Computed values

transition-state theory on r2SCAN+rVV10 predicts that one Ne atom in hydrogenated amorphous carbon (a-C:H, 36 at.% H, C₉₆H₅₄ cell) (at one cell's bottleneck, in a ring of 26 C atoms, centred 1.43 Å from the nearest atom of the undisturbed glass, closest contact Ne to H 1.92 Å) (remark: not checked against measurements; the glass is a bond-switching model; uncertain by an order of magnitude or more; a real film may be far more permeable) has a log10 P at 25 °C for that cell (dilute-gas permeability P in mol/(m·s·Pa)) of -30.5, a log10 P at 200 °C for that cell (dilute-gas permeability P in mol/(m·s·Pa)) of -24.4 and a log10 P at 400 °C for that cell (dilute-gas permeability P in mol/(m·s·Pa)) of -21.3.
B2GP-PLYP-D3(BJ)//ωB97X-D3(BJ) predicts that the gas-phase dissociative electron attachment e⁻ + SnH2Cl2 → SnHCl2 + H⁻ (remark: not checked against measurements) has a 0 K thermochemical threshold energy of 2.44 eV.